Calculated properties

Ge in strained Al12Ga36N48 (ε = +1.35%) by HSE (32% exact exchange) with Kumagai-Oba charge correction -> (+/−) depth -0.497 eV, optical ionisation energy 1.27 eV